First-principles data

Compound & Space group & Case & Theory & Remark & Energy of formation [eV per atom] \\
\hline
HfPtSe2Te2 & #156 & - & rVV10 & - & -0.7 \\
PbTiNAs & P3m1 & - & LDA & - & -0.6 \\
HfNb2N3 & #123 & - & revPBE & doubtful: it includes the strain energy of another functional's geometry & -1.3 \\
Nb10FeSn7 & P-31m & - & PBE & - & -0.1 \\
ZnTiPt2 & #225 & - & PBE & - & -0.7 \\
magnesium tin nitride & #160 & - & PET-OMAD-S (machine-learned potential) & - & -0.3 \\
HZO & #7 & - & PBE & - & -3.5 \\
RbZnCO3F & P-6m2 & - & r2SCAN & - & -1.8 \\
copper scandium oxide & #123 & - & PBE+D3(BJ) & - & -1.9 \\
GaSc3N4 & #215 & - & PBE & - & -1.2 \\
Pt4GeSi3 & P21/m & - & LDA & doubtful: it includes the strain energy of another functional's geometry & -0.7 \\
CuAu-ordered Ga2AsSb & P-4m2 & - & PBE & - & -0.2 \\
WVSe2Te2 & #156 & - & rev-vdW-DF2 & - & -0.4 \\
SnGe5Si2 & #156 & P3m1 order with 30% unlike pairs & PET-MAD-S 1.6 (machine-learned potential) & - & 0.1 \\
KScSn2O6 & #38 & - & PBE & - & -1.9 \\
CoIn3 & #136 & - & WC & doubtful: it includes the strain energy of another functional's geometry & 0.0 \\